[DD-RSH-CAM] cubic Al3 As4 In1 [P-43m, No. 215], B_As, ordered alloy: nearest-neighbor B-Al distance (charge state 0) = 2.16 Å, displacement of B from the lattice site in charge state 0 = 0.24 Å, nearest-neighbor B-Al distance (charge state -1) = 2.13 Å, displacement of B from the lattice site in charge state -1 = 0.10 Å, nearest-neighbor B-Al distance (charge state -2) = 2.09 Å, displacement of B from the lattice site in charge state -2 = 0.03 Å